amorphous SiO₂ with a surface OH density of 4.1 nm⁻², band of the bend of OH bonded to Si (the highest in wavenumber of 3 such; one mode per cell) at the reacting site before the step O-H* + Si(nPr)(OMe)3 → O-Si(nPr)(OMe)2* + MeOH, cell area 1.5 nm² by r²SCAN+rVV10 (remark: such values missed their lab check in r2SCAN+rVV10; one small patch, and a learned potential made the glass) -> harmonic wavenumber 1119 cm-1, harmonic wavenumber with D in place of H 851 cm-1
Si(100)-(2×1), with one H on each dimer atom, band of the skeletal bend at N bonded to two C and Hf (mixed with the skeletal bend at Hf bonded to five C, two N and Si; motion of the slab's own bonds; 2 modes per cell) at the reacting site after the step Si-H* + HfCp(NMe2)3 → Si-Hf(C5H5)(NMe2)2* + HNMe2, 1.2 nm² cell by r²SCAN+rVV10 (remark: the product may have lower forms; less sure, as it couples to atoms that were held) -> harmonic wavenumber (intensity-weighted mean) 333 cm-1, harmonic wavenumber with D in place of H 289 cm-1